When the reaction MoO2Cl2 → MoO2Cl* + Cl* at a full inhibitor layer of methoxytrimethylsilane (bound by SiMe3(OMe) → SiC4H11O* + ½ H2; 2.6 per nm²), less one molecule per cell, on clean molybdenum (110) surface (1.54 nm² periodic slab model) is calculated with r2SCAN+rVV10 (remark: not checked against measurements), the ΔE, separated reactants → adsorbed products is -5.49 eV.
We ran RPBE//rev-vdW-DF2 on the reaction Ru(PhEt)* + O* → Ru* + cyclo[C(CH2CH3)CH(O)CHCHCHCH]* on Ru(10-15) (PhEt: ethylbenzene) (remark: this method puts whole depositions too far uphill) and found that its reaction energy for separately adsorbed reactants and products is 1.86 eV.
We ran rev-vdW-DF2//r2SCAN+rVV10 on the reaction [C4H9S]* + MoO2Cl2 → Cl* + [C4H9S]MoO2Cl at a full inhibitor layer of butanethiol (bound by BuSH + OH* → C4H9S* + H2O; 2.7 per nm²) on amorphous TiO2 with 4.1 OH per nm² (1.46 nm² cell) (remark: not checked against measurements; in the adsorbed product the ligand only bridges to the surface; one patch of a glass that a learned potential made) and found that its ΔE, separated reactants → adsorbed products is -1.18 eV.
We ran rev-vdW-DF2//r2SCAN+rVV10 on the reaction Mo(CO)6 → Mo(CO)5* + CO* at a full inhibitor layer of butylamine (bound by BuNH2 → C4H10N* + ½ H2; 6.1 per nm²), less one molecule per cell, on bare W(110) (1.48 nm² cell) (remark: not checked against measurements; the inhibitors move aside, over an unknown barrier) and found that its ΔE, separated reactants → adsorbed products is -0.56 eV.